First-principles data

Formula, Symmetry, System, Method, Average nearest-neighbor outward relaxation at the defect site [Å], Largest displacement magnitude among host-lattice atoms [Å]
MoCo3Si5, I-4m2, "neutral Mo-on-Si antisite (Mo_Si) (site 3 of 3), 36-site supercell", r2SCAN, -0.010, 0.069